DFT results

With r2SCAN+rVV10, we obtain for CrMnReTa4W (Pmm2) (superlattice, 3/3 stacking) a volume of 15.4 Å³ per atom.
Calculations on ordered Cs0.5Rb0.5Mg0.5Cd0.5Sb (Pmm2) (superlattice, 1/1 stacking) with HSE06 yield an electron effective mass of 0.18 m0.
With PET-OMat-S (machine-learned potential), we obtain for Co8IrRh (P2/m) (superlattice, 1/1 stacking) a formation energy per atom of 0.04 eV per atom.
With LDA, we obtain for ordered Hf0.25Zr0.25Ti0.5Te2 (P2/m) (superlattice, 1/1 stacking) (remark: doubtful: it includes the strain energy of another functional's geometry) a formation energy per atom of -0.76 eV per atom.